Simulation summary

| formula | space group | functional | theoretical energy gap [eV] |
|---|---|---|---|
| Pb4SiO4Br4 | P21/c | HSE06 hybrid DFT | 4.02 |